First-principles data

When Cu2CdSnSeTe3 in Cm (-1% uniaxial strain along [100]) is calculated with DFT-HSE06, the computed smallest direct gap is 0.599 eV.
We ran DFT-HSE06 on Sc3BP4 in R3m (lattice fixed to that of Al3BP4) and found that its computed smallest direct gap is 1.590 eV.